perovskite strontium tantalum oxynitride (I4/mcm, #140) by HSE06 → formation energy -2.44 eV per atom
PtGa15Se40 (P1, #1) by r2SCAN+rVV10 → formation energy -0.44 eV per atom
K2Pb3I8 (C2/m, #12) by r2SCAN+rVV10 → formation energy -1.00 eV per atom
doubly ordered perovskite NaYNiWO6 by r2SCAN → formation energy -2.54 eV per atom
Ca2NbO4 (Pbam, #55) by r2SCAN+rVV10 → formation energy -3.14 eV per atom
Sc2W3O12 (Pbcn) by HSE06 → formation energy -2.67 eV per atom [experiment: formation enthalpy -4657 kJ/mol]
NiMn2O4 (Imma) by r2SCAN → formation energy -1.82 eV per atom
Cd3Zn2TeS4 (Imm2, #44) by r2SCAN+rVV10 → formation energy -0.75 eV per atom